Calculated properties

## BaPbZr2O6 (space group Amm2), neutral O vacancy (3-fold site), 30-atom cell
SCAN results
remark: doubtful
calculated gap between filled and empty levels: 0.932 eV

## TiO₂ (titanium dioxide) (space group No. 227), Ge_{Ti} defect, on 1 of 8 sublattice sites
SCAN results
substitution energy: 4.54 eV

## Cd₃SSeTe (space group No. 44), neutral Vac_{Cd} defect (next to 2 S and 2 Se), 30-atom cell, μi = μi(pure element)
PET-OMat-S (machine-learned potential) results
defect formation energy: 3.02 eV

## InAlPAs (space group R3m), neutral As interstitial, under -1.5% of biaxial strain in the (0001) plane (on the ordered crystal's own axes), 28-atom cell, from the pure elements
PET-OMat-S (machine-learned potential) results
defect formation energy: 2.58 eV

## IrSi₂Ti (010) surface (space group No. 26), 13.9-Å-thick slab
PBEsol results
work function: 4.75 eV

## Mn2CoPd (space group P4/mmm), (110) surface, 6.2 Å film
r2SCAN results
remark: doubtful: it includes the strain energy of another functional's geometry
surface energy: 2.08 J/m2

## As₂Ga₃Sb (11-20) surface (space group No. 156), 8.2-Å-thick slab
PBEsol results
electron affinity: 4.03 eV

## InGaP6O18 (space group P1)
MACE-MPA-0+D3(BJ) (machine-learned potential) results
energy of formation: -2.29 eV/atom